DFT results

orthorhombic La3As2O (Immm, No. 71)
functional: HSE06
lowest optical phonon at the zone centre (negative if imaginary): -108.2 cm⁻¹

rhombohedral Pb4SSe2Te (R3m, No. 160)
functional: HSE06
lowest optical phonon at the zone centre (negative if imaginary): 15.73 cm⁻¹